Calculated properties

When Zr2IrSi2 [P4/mbm] is calculated with r2SCAN, the Vzz(Ir) is -9.06 ×10²¹ V/m² and the electric field gradient asymmetry η at the iridium nucleus is 0.00.
We ran r2SCAN on Ag₇AuF₁₂ [Immm] and found that its Vzz(Au) is -14.1 ×10²¹ V/m², its electric field gradient asymmetry η at the gold nucleus is 0.26, its magnitude of the Au quadrupole coupling constant is 187 MHz and its highest-frequency Au NQR line is 94.4 MHz.
When holes in the valence band of C₂H₆Ag₂N₁₂ [C2/c] is calculated with r2SCAN + SOC (remark: The undoped crystal's own electrons and holes change the coefficient by 10 μV/K or more up to 10¹⁸ per cm³ at 600 K and up to 10¹⁹ at 900 K, and the second set's often at heavier doping and lower temperature too. Those values hang on the gap, and on giving electrons and holes the same relaxation time. r2SCAN usually makes a gap too narrow. HSE06 gives these bands a gap of 1.70 eV), the peak thermoelectric power factor per relaxation time at 300 K is 5.0 ×10¹⁰ W/(m K² s), the peak thermoelectric power factor per relaxation time at 600 K is 9.7 ×10¹⁰ W/(m K² s) and the peak thermoelectric power factor per relaxation time at 900 K is 13 ×10¹⁰ W/(m K² s).
We ran r2SCAN on Mo₂SbSe₂ [P2₁/m] and found that its elastic constant C35 is 5.2 GPa.
We ran r2SCAN+rVV10 with HSE06 band edges on P63/mmc Na3As(0001) on Pm-3m CsPbBr3(100) (remark: this method missed its lab check) and found that its valence band lineup (Na₃As measured from CsPbBr₃) is 0.27 eV and its conduction band lineup (Na₃As measured from CsPbBr₃) is 0.18 eV.
When Ba₂PtAg₃ [Fmmm] is calculated with r2SCAN, the Vzz(Pt) is 17.8 ×10²¹ V/m² and the electric field gradient asymmetry η at the platinum nucleus is 0.16.
We ran r2SCAN on LaHfTiIr₂ [I4̄m2] and found that its Vzz(Ir) is -22.1 ×10²¹ V/m², its electric field gradient asymmetry η at the iridium nucleus is 0.12, its magnitude of the Ir quadrupole coupling constant is 436 MHz and its highest-frequency Ir NQR line is 219 MHz.
We ran r2SCAN on the 193Ir Mössbauer effect in Sr₂Ni₂Ir [C2/c] and found that its electric quadrupole splitting at the iridium nucleus is -1.28 mm/s, its Vzz(Ir) is -8.09 ×10²¹ V/m² and its electric field gradient asymmetry η at the iridium nucleus is 0.41.
We ran HSE06 on a random alloy of CuAl0.643B0.357Se2 [I-42d] and found that its theoretical band gap bowing parameter is 0.87 eV.
We ran r2SCAN on HfPtIn [P-62c] and found that its Vzz(Hf) is 13.3 ×10²¹ V/m², its electric field gradient asymmetry η at the hafnium nucleus is 0.78, its magnitude of the Hf quadrupole coupling constant is 1082 MHz and its highest-frequency Hf NQR line is 217 MHz.
When a native Te interstitial in ordered BeTe₀.₇₅Se₀.₂₅ [P4̄m2] is calculated with HSE06, the (2-/0) transition level above the valence band is 2.12 eV and the (2-/0) transition level below the conduction band is 0.50 eV.
We ran HSE06 + SOC on ordered Sn₀.₅Si₀.₅Se₂ [P4̄2c] and found that its σ/τ at zero doping and T = 600 K is 6.8e-05 ×10¹⁸ per Ω m s.
We ran r2SCAN + SOC on Sc₄TaCo₅ [P4/mmm] and found that its MCA constant is -0.15 MJ/m³ and its anisotropy energy E_ani is -0.030 meV per magnetic atom.
When FeCoB₂ [Pmc2₁] is calculated with r2SCAN + SOC, the Fe orbital moment for magnetization along the a axis is 0.020 μ_B, the Co orbital moment for magnetization along the a axis is 0.011 μ_B, the Fe orbital moment for magnetization along [0 1 −0.06] is 0.029 μ_B and the Co orbital moment for magnetization along [0 1 −0.06] is 0.016 μ_B.
We ran r2SCAN+U on FePO₄·H₂O [C2/c] and found that its P a-axis RMS displacement at 298 K is 0.063 Å, its b-axis RMS displacement of P at 298 K is 0.067 Å, its u_rms,∥c(P, 298 K) is 0.070 Å, its O a-axis RMS displacement at 298 K is 0.083 Å, its b-axis RMS displacement of O at 298 K is 0.093 Å and its u_rms,∥c(O, 298 K) is 0.094 Å.
We ran r2SCAN on Y5Ta2C7 [Cmmm] and found that its product of resistivity and electron mean free path along the least favourable axis is 231 ×10⁻¹⁶ Ω m².